The (11-20) surface of MgSc2O (R3m) (6.4 Å film) was studied in DFT (PBEsol), where its E_surf equals 1.21 J m⁻². the InMgBa4(1 1 0) surface (P4/mmm) (12.0 Å thick) was studied in r2SCAN+SOC (remark: doubtful: it includes the strain energy of another functional's geometry), where its E_surf equals 0.40 J m⁻². Within hybrid DFT (HSE06), the Ba3NF3(0 1 0) surface (P2_1/m) (4.0 Å thick) is found to have an E_surf of 0.38 J m⁻². Within hybrid DFT (HSE06), the Ir2SrSi2(1 0 0) surface (P4/nmm) (6.2 Å thick) (remark: doubtful: it includes the strain energy of another functional's geometry) is found to have an E_surf of 1.38 J m⁻². the Sc3GeS2(0 0 1) surface (Immm) (11.2 Å thick) was studied in hybrid DFT (HSE06) (remark: doubtful: it includes the strain energy of another functional's geometry), where its E_surf equals 1.09 J m⁻². the Ir4YGe6(0 0 1) surface (I-42m) (8.9 Å thick) was studied in DFT (PBEsol), where its E_surf equals 1.33 J m⁻². Within HSEsol, the TiLiSi2O6 pyroxene(1 1 0) surface (12.6 Å thick) (remark: doubtful: it includes the strain energy of another functional's geometry) is found to have an E_surf of 0.82 J m⁻². the WNb2ZrN4(11-20) surface (P3m1) (7.4 Å thick) was studied in BLYP (remark: doubtful: it includes the strain energy of another functional's geometry), where its E_surf equals 1.64 J m⁻². the SnIrLa(10-10) surface (P-62m) (6.4 Å thick) was studied in MACE-MPA-0 (machine-learned potential), where its E_surf equals 1.02 J m⁻². The (0 1 0) surface of alumina (Al2O3) (C2/c) (11.5 Å thick) was studied in hybrid DFT (HSE06), where its E_surf equals 1.71 J m⁻². When Al2O3 (phase not stated) is measured, the mean surface energy is 0.905 J/m² (polycrystal). the Sn7Ti10(11-20) surface (P-31m) (8.1 Å thick) was studied in PET-OMAD-S (machine-learned potential), where its E_surf equals 1.67 J m⁻². the Sn6Ru4Ce(1 0 0) surface (I-42m) (10.3 Å thick) was studied in DFT (PBEsol), where its E_surf equals 1.86 J m⁻². Within DFT (PBEsol), the Ti2HfN(1 0 0) surface (Cmmm) (6.8 Å thick) is found to have an E_surf of 2.15 J m⁻². Within hybrid DFT (HSE06), the (100) surface of Mn4Co3Ni (I4/mmm) (4.0 Å film) (remark: doubtful: it includes the strain energy of another functional's geometry) is found to have an E_surf of 1.51 J m⁻². the LaCa(1 1 0) surface (P4/nmm) (10.5 Å thick) was studied in DFT (r2SCAN), where its E_surf equals 0.63 J m⁻². The (0 1 0) surface of avogadrite (potassium tetrafluoroborate) (8.2 Å thick) was studied in DFT (LDA) (remark: doubtful: it includes the strain energy of another functional's geometry), where its E_surf equals 0.27 J m⁻².